Computed values

4H-SiC (P6_3mc), Be_{C}, ground-state configuration in each charge state; HSE06 (remark: the same atoms are lower as another defect; the spin is unsure; not checked against measurements); (0/-1) charge transition level above the VBM at -1.5% hydrostatic volume change 1.741 eV; (0/-1) charge transition level above the VBM at +1.5% hydrostatic volume change 1.715 eV; (0/-1) charge transition level above the VBM at -2% biaxial strain in the (001) plane 1.777 eV; (0/-1) charge transition level above the VBM at -1% strain under uniaxial stress along [100], most favorable defect orientation 1.620 eV; (0/-1) charge transition level above the VBM at +1% strain under uniaxial stress along [100], most favorable defect orientation 1.619 eV
AlN, Y_{Al}, ground-state configuration in each charge state; HSE06 (remark: not checked against measurements); (+1/0) charge transition level above the VBM at -1.5% hydrostatic volume change 0.109 eV; (+1/0) charge transition level above the VBM at +1.5% hydrostatic volume change 0.099 eV; (+1/0) charge transition level above the VBM at -2% biaxial strain in the (001) plane 0.297 eV; (+1/0) charge transition level above the VBM at -1% strain under uniaxial stress along [100], most favorable defect orientation 0.151 eV; (+1/0) charge transition level above the VBM at +1% strain under uniaxial stress along [100], most favorable defect orientation 0.074 eV